## ScAlN2 [#156], 2.5 GPa
DFT (r2SCAN) results
remark: without LO-TO splitting
ω_max(Γ): 699 cm-1